Ga4N3As (space group P3m1), under biaxial strain of +3% in the (10-10) plane by HSE -> theoretical band gap 0.00 eV
Al2Se5 (space group I4/m) by r2SCANh -> theoretical band gap 2.41 eV